First-principles data

amorphous InGaZnO4 (a-InGaZnO4), In atom (bonded to 6 O; 2.65 Å from the defect) at interstitial H (charge +1; as a hydroxyl; nearest metals In at 2.4 Å, In at 2.7 Å, Zn at 2.8 Å, Ga at 2.8 Å and In at 2.9 Å); r²SCAN (remark: not checked against measurements; a learned potential made the glass; without the cell's charged background, about 0.2 eV higher per unit of positive charge; with the core hole its sign may differ); initial-state In 1s binding-energy shift (relative to its element's mean in the defect-free film): -0.43 eV; initial-state In 1s binding-energy shift (relative to the same atom without the defect): 0.13 eV